* Co3O2(TeO3) (P-1, #2): r²SCAN+U+rVV10 largest atomic moment 2.62 μB, magnetisation 0.08 T, lead of parallel spins over the best other order -56 meV per magnetic atom